Simulation summary

interface between SiO2 and Si(110), Si dangling bond (backed by three Si, a centre of the Pb family) near the interface, 0.9 Å into the Si from interface 1, total charge 0, reaction: Si• + HF → Si-F + H
functional: r2SCAN+rVV10
remark: one path at one site in one model; the released atom ends up bonded, not free; not checked against measurements
forward reaction barrier: 1.03 eV
back-reaction barrier, Eb,rev: 1.20 eV
energy change of the reaction (products minus reactants): -0.17 eV

host-network oxygen near the interface of a-InGaZn4O7 covered by a-HfO2, 0.9 Å into the amorphous InGaZn4O7 from interface 2, total charge +1, reaction: O-H → H on another O, sought towards the channel's middle
functional: HISS
remark: one path at one site in one model; not checked against measurements
forward reaction barrier: 0.15 eV
back-reaction barrier, Eb,rev: 0.35 eV
energy change of the reaction (products minus reactants): -0.20 eV

a Si dangling bond (backed by one Ge, one O and one Si) near the interface of HfO2/SiO2 on Si0.5Ge0.5(001) strained to Si, 0.7 Å into the Si0.5Ge0.5 from interface 1, the upper (001) face of Si0.5Ge0.5 against SiO2, total charge 0, reaction: Si• + H2O → Si-OH + H
functional: RPBE
remark: one path at one site in one model; the released atom ends up bonded, not free; not checked against measurements
forward reaction barrier: 1.77 eV

an N dangling bond (backed by two Si and one Ga) near the interface of Si3N4 on the polar faces of GaN, 1.3 Å into the amorphous Si3N4 from interface 1, the Ga face, (0001), of GaN against Si3N4, total charge +1, reaction: N-H + H on an anion → bare N + H2
functional: HSE06 hybrid DFT
remark: one path at one site in one model; the bonds that change differ from those named; more than one step, with one saddle converged; a lower spin state wasn't relaxed; no saddle lies above both ends; not checked against measurements
forward reaction barrier: 5.26 eV

regular Al-O bonding site near the all-amorphous interface of Al2O3 on InGa3Zn2O8, 0.8 Å into the amorphous Al2O3 from interface 2, total charge 0, reaction: Al-O + H2 → Al-H + H-O
functional: HISS
remark: one path at one site in one model; not checked against measurements
forward reaction barrier: 0.41 eV
back-reaction barrier, Eb,rev: 0.22 eV
energy change of the reaction (products minus reactants): 0.19 eV

normal As-As bond close to the interface between Al2O3 and the As-terminated In0.5Ga0.5As(001) surface, 1.2 Å into the In0.5Ga0.5As from interface 2, the lower As-terminated (001) face of In0.5Ga0.5As against Al2O3, total charge +1, reaction: among the atoms of As-H-As, a step that breaks As-As and As-H and forms As-As and O-H
functional: r2SCAN meta-GGA
remark: one path at one site in one model; a more direct path may be much lower; more than one step, with one saddle converged; not checked against measurements
forward reaction barrier: 1.80 eV
back-reaction barrier, Eb,rev: 0.64 eV

SiO2 on Si0.75Ge0.25(001) strained to Si, Si dangling bond (backed by two Si and one Ge, a model of the Pb1 centre) near the interface, 1.0 Å into the Si0.75Ge0.25 from interface 1, total charge 0, reaction: Si-H + H2O → Si-OH + H2
functional: HISS
remark: one path at one site in one model; not checked against measurements
forward reaction barrier: 2.35 eV

non-defect O atom near the interface of a-InGaZnO4 with an a-SiO2 overlayer (interface model 2), 1.8 Å into the amorphous SiO2 from interface 2, total charge +1, reaction: O-H → H on another O, sought towards the channel's middle
functional: r2SCAN meta-GGA
remark: one path at one site in one model; not checked against measurements
forward reaction barrier: 0.83 eV
back-reaction barrier, Eb,rev: 0.05 eV
energy change of the reaction (products minus reactants): 0.78 eV

DB_Si (Ge2O back-bond configuration) near the Si0.75Ge0.25(001)/SiO2/HfO2 interface (Si0.75Ge0.25 at the in-plane lattice constant of Si), 0.4 Å into the Si0.75Ge0.25 from interface 4, the lower (001) face of Si0.75Ge0.25 against SiO2, total charge -1, reaction: Si-H + H in a bond of the channel → bare Si + H2
functional: HISS
remark: one path at one site in one model; the bonds that change differ from those named; the same calculation in HSE06 missed its lab check
forward reaction barrier: 1.79 eV

oxygen vacancy near the a-Al2O3/a-InGaZnO4 interface, 2.0 Å into the amorphous Al2O3 from interface 1, total charge +1, reaction: H in the O vacancy → the vacancy + H on a nearby anion
functional: r2SCAN meta-GGA
remark: one path at one site in one model; not checked against measurements
forward reaction barrier: 2.28 eV

a Si dangling bond (backed by two C and one N) near the interface of nitrided SiO2 on 4H-SiC(11-20), 0.6 Å into the 4H-SiC from interface 2, total charge 0, reaction: Si-H + HF → Si-F + H2
functional: r2SCAN meta-GGA
remark: one path at one site in one model; not checked against measurements
forward reaction barrier: 1.32 eV
back-reaction barrier, Eb,rev: 2.01 eV
energy change of the reaction (products minus reactants): -0.69 eV

N dangling bond (backed by three Al) near the interface of Al2O3 on Al0.25Ga0.75N(0001), 1.1 Å into the Al0.25Ga0.75N from interface 2, the N face, (000-1), of Al0.25Ga0.75N against Al2O3, total charge 0, reaction: N• + H2 → N-H + H
functional: RPBE
remark: one path at one site in one model; the start was held apart, and is no minimum; the H2 is bound to the site; the released atom ends up bonded, not free; a doubtful saddle; no saddle lies above both ends; not checked against measurements
forward reaction barrier: 0.00 eV

oxygen vacancy near the a-HfO2/a-InGa3Zn2O8 interface, 6.3 Å into the amorphous InGa3Zn2O8 from interface 1, total charge +2, reaction: H in the O vacancy + H on a nearby anion → the vacancy + H2
functional: r2SCAN meta-GGA
remark: one path at one site in one model; the H2 is bound to the site; a doubtful saddle; no saddle lies above both ends; not checked against measurements
forward reaction barrier: 1.16 eV

interface between Si4O5N2 and Si(001), Si dangling bond (backed by three Si, a centre of the Pb family) near the interface, 0.9 Å into the Si from interface 1, total charge 0, reaction: Si-H + H′2 → Si-H′ + HH′
functional: r2SCAN+rVV10
remark: one path at one site in one model; the same calculation in HSE06 missed its lab check
forward reaction barrier: 2.03 eV
back-reaction barrier, Eb,rev: 1.93 eV
energy change of the reaction (products minus reactants): 0.10 eV

Si dangling bond back-bonded to three Si atoms near the Al2O3/Si(001) interface, 0.5 Å into the Si from interface 2, the lower (001) face of Si against Al2O3, total charge 0, reaction: Si• + H2O → Si-OH + H
functional: r2SCAN+rVV10
remark: one path at one site in one model; the released atom ends up bonded, not free; the start was held apart, and is no minimum; the path dips below its start; not checked against measurements
forward reaction barrier: 0.82 eV

Ge-centred dangling bond with Si₂Ge back-bonds near the SiO2/Si0.5Ge0.5(001) interface with Si0.5Ge0.5 at its own relaxed lattice constant, 0.9 Å into the Si0.5Ge0.5 from interface 1, total charge +1, reaction: Ge-H + H in a bond of the channel → bare Ge + H2
functional: HISS
remark: one path at one site in one model; the same calculation in HSE06 missed its lab check
forward reaction barrier: 1.34 eV
back-reaction barrier, Eb,rev: 0.57 eV
energy change of the reaction (products minus reactants): 0.78 eV

single O vacancy in the near-interface region of an amorphous Al2O3/(-201)-oriented β-Ga2O3 structure, 1.1 Å into the β-Ga2O3 from interface 1, total charge 0, reaction: the O vacancy + H2 → 2 H on its cations
functional: HISS
remark: one path at one site in one model; not checked against measurements
forward reaction barrier: 0.23 eV
back-reaction barrier, Eb,rev: 1.43 eV
energy change of the reaction (products minus reactants): -1.20 eV

near-interface trivalent silicon (two Si back bonds, one O back bond), HfO2/SiO2 bilayer on Si(001), 0.5 Å into the Si from interface 4, the lower (001) face of Si against SiO2, total charge 0, reaction: Si-H + NH3 → Si-NH2 + H2
functional: r2SCAN+rVV10
remark: one path at one site in one model; not checked against measurements
forward reaction barrier: 2.72 eV

regular Al-O bonding site near the all-amorphous interface of HfO2 on Al2O3, 1.3 Å into the amorphous Al2O3 from interface 1, total charge 0, reaction: Al-O + H2 → Al-H + H-O
functional: r2SCAN meta-GGA
remark: one path at one site in one model; the bonds that change differ from those named; not checked against measurements
forward reaction barrier: 1.33 eV
back-reaction barrier, Eb,rev: 0.35 eV
energy change of the reaction (products minus reactants): 0.99 eV

Ga dangling bond back-bonded to three N atoms near the interface of SiO2 on the polar faces of GaN, 0.7 Å into the GaN from interface 1, the Ga face, (0001), of GaN against SiO2, total charge 0, reaction: among the atoms of Ga• + HCl, a step that breaks O-H and forms Ga-Cl
functional: HISS
remark: one path at one site in one model; a more direct path may be much lower; an end point may not be fully relaxed; no saddle lies above both ends; not checked against measurements
forward reaction barrier: 1.06 eV

oxygen vacancy near the a-Al2O3/a-InGaZn4O7 interface, 0.1 Å into the amorphous Al2O3 from interface 1, total charge +2, reaction: H in the O vacancy + H on a nearby anion → the vacancy + H2
functional: HISS
remark: one path at one site in one model; an end point may not be fully relaxed; more than one step, with one saddle converged; the path dips below its start; not checked against measurements
forward reaction barrier: 0.44 eV

Si dangling bond back-bonded to three Si atoms near the HfO2/Si(001) interface, 0.6 Å into the Si from interface 1, the upper (001) face of Si against HfO2, total charge 0, reaction: Si-H → bare Si + H in a nearby bond
functional: HISS
remark: one path at one site in one model; the same calculation in HSE06 missed its lab check
forward reaction barrier: 2.67 eV

interface between Si2N2O and Si(001), Si dangling bond (backed by three Si, a centre of the Pb family) near the interface, 0.8 Å into the Si from interface 1, total charge 0, reaction: Si-H → bare Si + H in a nearby bond
functional: r2SCAN meta-GGA
remark: one path at one site in one model; more than one step, with one saddle converged; the same calculation in HSE06 missed its lab check
forward reaction barrier: 2.62 eV
back-reaction barrier, Eb,rev: 0.87 eV

regular Zr-O bonding site near the all-amorphous interface of ZrO2 on SiO2, 2.1 Å into the amorphous ZrO2 from interface 1, total charge 0, reaction: Zr-O + H2O → Zr-OH + H-O
functional: RPBE
remark: one path at one site in one model; the bonds that change differ from those named; an end point may not be fully relaxed; may include a change elsewhere in the stack; more than one step, with one saddle converged; not checked against measurements
forward reaction barrier: 1.50 eV